DFT results

## Y2W3O12 in C2/c, temperature: 300
Boltzmann equation in the hybrid HSE06 results
HSE06 average phonon linewidth-to-frequency ratio at 300 K: 2.8 %
coherence fraction κC/κL at 300 K (HSE06, BTE): 24.52 %

## chromous fluoride in P42/mnm, no. 136, temperature: 300
Boltzmann equation in the hybrid HSE06 results
HSE06 average phonon linewidth-to-frequency ratio at 300 K: 2.5 %
coherence fraction κC/κL at 300 K (HSE06, BTE): 2.49 %

## yttrium molybdate in C2/c, no. 15, temperature: 300
Boltzmann equation in the hybrid HSE06 results
HSE06 average phonon linewidth-to-frequency ratio at 300 K: 3.2 %
coherence fraction κC/κL at 300 K (HSE06, BTE): 27.56 %

## copper(II) metasilicate in Pnma, no. 62, temperature: 300
Boltzmann equation in the hybrid HSE06 results
HSE06 average phonon linewidth-to-frequency ratio at 300 K: 1.1 %
coherence fraction κC/κL at 300 K (HSE06, BTE): 3.47 %

## MgV2F6 in C2/m, no. 12, temperature: 300
Boltzmann equation in the hybrid HSE06 results
HSE06 average phonon linewidth-to-frequency ratio at 300 K: 1.4 %
coherence fraction κC/κL at 300 K (HSE06, BTE): 2.71 %

## Ga5Al7O16 in R3m, temperature: 300
Boltzmann equation in the hybrid HSE06 results
HSE06 average phonon linewidth-to-frequency ratio at 300 K: 1.5 %
coherence fraction κC/κL at 300 K (HSE06, BTE): 12.61 %

## Pt2VO6 in C2/m, no. 12, temperature: 300
Boltzmann equation in the hybrid HSE06 results
HSE06 average phonon linewidth-to-frequency ratio at 300 K: 0.8 %
coherence fraction κC/κL at 300 K (HSE06, BTE): 1.21 %

## MnGaO3 in Pmma, temperature: 300
Boltzmann equation in the hybrid HSE06 results
HSE06 average phonon linewidth-to-frequency ratio at 300 K: 3.0 %
coherence fraction κC/κL at 300 K (HSE06, BTE): 3.94 %

## Ba6HgMn4O15 in R32, no. 155, temperature: 300
Boltzmann equation in the hybrid HSE06 results
HSE06 average phonon linewidth-to-frequency ratio at 300 K: 5.1 %
coherence fraction κC/κL at 300 K (HSE06, BTE): 37.48 %

## Ba2CuWO6 in C2/m, no. 12, temperature: 300
Boltzmann equation in the hybrid HSE06 results
HSE06 average phonon linewidth-to-frequency ratio at 300 K: 4.1 %
coherence fraction κC/κL at 300 K (HSE06, BTE): 25.97 %

## dimolybdenum trioxide in Pbcn, no. 60, temperature: 300
Boltzmann equation in the hybrid HSE06 results
HSE06 average phonon linewidth-to-frequency ratio at 300 K: 1.0 %
coherence fraction κC/κL at 300 K (HSE06, BTE): 3.30 %

## La4O4(Se2)(SeO3) in P-1, no. 2, temperature: 300
Boltzmann equation in the hybrid HSE06 results
HSE06 average phonon linewidth-to-frequency ratio at 300 K: 13.0 %